DFT results

[HSE06 + one-dimensional multiphonon theory] monoclinic HfO₂, copper substitutional on hafnium, net magnetization 2 μB (q = -1), 1 μB (q = -2), metastable geometry for q = -2 (remark: the spin is unsure; the host also self-traps holes; other routes probably dominate; depends on where the coupling is taken; such values missed their lab check badly, and real capture can be far faster): hole capture cross section by direct multiphonon emission at room temperature for the defect in charge state -2 = 1.5e-15 cm², hole capture cross section by direct multiphonon emission at 150 K for the defect in charge state -2 = 1.4e-15 cm², hole capture cross section by direct multiphonon emission at 450 K for the defect in charge state -2 = 2.2e-15 cm², direct multiphonon hole capture coefficient at room temperature for the defect in charge state -2 = 1e-08 cm³/s, thermal activation energy of σp near 300 K, hole capture by the defect in charge state -2 = 0.02 eV
[r2SCAN + one-dimensional multiphonon theory with HSE06 coupling] InGaZnO₄ [P2/m], nitrogen substitutional on oxygen, no cation disorder, O site with first shell of 3 In + 1 Zn at mean distance 2.12 Å, net spin moment 0 μB in charge state +5 and 1 μB in charge state +4 (remark: it has rearranged away from the named sites; a lower electronic state was found; an unsure charge correction; one charge would lose its carrier to a band; from an extrapolated curve; other routes probably dominate; depends on where the coupling is taken; such values missed their lab check badly, and real capture can be far faster): direct non-radiative multiphonon capture cross-section for electrons at room temperature, defect initially in charge state +5 = 2.7e-17 cm²